wurtzite MgTe (P63mc) by r²SCAN → bulk elastic modulus 37 GPa
B2P4W (P63mc, hexagonal) by r²SCAN → bulk elastic modulus 163 GPa
Be2CsF5 (P4132, cubic) by r²SCAN → bulk elastic modulus 25 GPa
LuN4Sc3 (R-3m, rhombohedral) by r²SCAN → bulk elastic modulus 205 GPa
F4MgNa2 (I4/mmm, tetragonal) by r²SCAN → bulk elastic modulus 61 GPa
InAlS3 (I41/amd) by r²SCAN → bulk elastic modulus 64 GPa
Al3CoO6 (Pc, monoclinic) by r²SCAN → bulk elastic modulus 260 GPa
rock-salt calcium sulfide (Fm-3m, cubic) by r²SCAN → bulk elastic modulus 61 GPa [experiment: bulk modulus = 64 GPa]